Computed values

| Compound | Space group | System | Functional | Remark | Direction-averaged hole mass mh (harmonic mean) [mₑ] |
|---|---|---|---|---|---|
| boron selenide | R-3c | - | r2SCAN+rVV10 | - | 0.445 |
| AlIn2PAs2 | Imm2 | - | RPBE | - | 0.103 |
| SnHfO4 | P-4m2 | - | GGA-PBEsol | - | 1.721 |
| tristrontium tungstate | R-3 | same cell size and shape as Ca3WO6 | WC | - | 3.073 |
| stannous oxide | Pmn21 | (010)-plane biaxial strain: -2% | LAK | - | 0.897 |
| cubic NaTaO3 | Pm-3m | - | LDA | doubtful | 1.587 |
| TiHfSrBaO6 | Pmmm | - | GGA-PBEsol | doubtful | 1.278 |
| Sn3N4 | I-43d | - | LAK | doubtful | 1.524 |
| W4S7Se | P3m1 | - | GLLB-SC | - | 0.847 |
| KAg2AsO4 | I-42m | - | r²SCAN | - | 1.123 |
| Ti3SrBa2O9 | Pmm2 | - | r²SCAN | doubtful | 1.227 |
| NbTaAlYO8 | P2 | same cell size and shape as YScTaNbO8 | GGA-PBEsol | - | 1.920 |
| SnSi4C5 | P3m1 | - | GGA-PBEsol | - | 0.600 |
| antifluorite K2O | Fm-3m | - | r²SCAN | doubtful | 4.216 |
| Ge8SSe7 | Pm | - | GGA-PBE | - | 0.393 |
| Ga3AlSbP3 | R3m | - | r²SCAN | - | 0.210 |